Calculated properties

Calculations on the (11-20) surface of NaLi4NBr2 (R-3m) (3.8 Å film) with DFT-LDA yield an ionization energy of 3.48 eV.
With r2SCAN meta-GGA, we obtain for intermetallic MnFe2Ni3 (Amm2) (remark: doubtful) a volume of 11.6 Å³/atom.
With r2SCAN+SOC, we obtain for Ga substituting for B (site 3 of 3) in Hf2B3 (Cmcm) (1 in 30) a density of states within about 0.4 eV of the Fermi level of 0.260 states/eV per atom.
Calculations on the (110) surface of intermetallic PtNi2CuAl4 (P4mm) (6.2 Å film) with r2SCAN meta-GGA (remark: doubtful) yield a density of states within about 0.2 eV of the Fermi level of 0.459 states/eV per atom.
Calculations on Ga substituting for Ti (site 1 of 2) in TiGeO4 (Pmmm) (1 in 8) with r2SCAN meta-GGA yield a substitution energy of 5.80 eV.
With HISS+SOC, we obtain for the (101) surface of intermetallic Sc3Rh2Al (P4/mmm) (12.3 Å film) a theoretical band gap of 0.00 eV.
Calculations on the (110) surface of intermetallic Rh8Ni (I4/mmm) (11.3 Å film) with r2SCAN+rVV10 yield a surface energy of 2.97 J/m2.
With HSE06 hybrid DFT, we obtain for the (001) surface of sodium copper zirconium telluride NaCuZrTe3 (Pnma) (16.3 Å film) an ionization energy of 5.04 eV.
With HSE06 hybrid DFT, we obtain for a (100) film of Ti2MoAl3 (about 8 Å thick (on the ordered crystal's own axes), with Si for the outermost Al) a work function of 3.68 eV.
With PET-MAD-S 1.6 (machine-learned potential), we obtain for a neutral Ca vacancy in CaRuGa2 (R-3m) (32-atom cell, from the pure elements) a formation energy of 3.01 eV.
Calculations on Cd at the Zn position (CdZn) in stannite CuZn2InS4 (I-42m) (10% Cd) with HSE06 hybrid DFT yield a theoretical widest gap near the Fermi level of 1.997 eV and a theoretical gap between filled and empty levels of 1.997 eV.
Calculations on a 2D form of gallium telluride Ga2Te5 with HSE06 hybrid DFT yield a theoretical widest gap near the Fermi level of 1.470 eV and a theoretical gap between filled and empty levels of 1.470 eV.